Simulation summary

[DD-PBE0 on HSE06 geometries] monoclinic HfO2 (P21/c), Ba on Hf's site next to a vacancy of O, charge -1, spin 1/2, on the O site with 3 Hf at a mean 2.08 Å, about C1 symmetry, nucleus: Hf with 6 O at 1.99 to 2.24 Å, 3.59 Å from the atom with the most spin: net spin within the atom's Voronoi cell = 0.211 electrons
[DD-PBE0 on HSE06 geometries] 4H-SiC (P6₃mc), Sc-on-Si substitution, 4H polytype, charge 0, spin 1/2, on the quasi-cubic site of Si, about Cs symmetry, nucleus: Sc with 4 C at 2.10 to 2.16 Å, part of the defect, 2.16 Å from the atom with the most spin: net spin within the atom's Voronoi cell = 0.101 electrons